First-principles data

Calculations on triclinic Zr2ON2 (P1) with DFT-r2SCAN yield an elastic constant (C24) of -0.4 GPa, an elastic constant (C25) of -0.2 GPa, an elastic constant (C26) of -8.3 GPa, an elastic constant (C34) of 2.9 GPa, an elastic constant (C35) of 1.2 GPa and an elastic constant (C36) of 6.3 GPa.
Calculations on orthorhombic TiInCuTe3 (Cmcm) with r2SCAN+rVV10 yield an elastic constant (C44) of 8.8 GPa, an elastic constant (C55) of 22.2 GPa and an elastic constant (C66) of 33.5 GPa.